First-principles data

Compound & Space group & System & Method & Calculated band gap [eV] \\
\hline
(10$\bar{1}$0)-oriented Cu$_3$Ti surface & P6$_3$/mmc & t$_{film}$ = 9.2 Å & HSE06 & 0.00 \\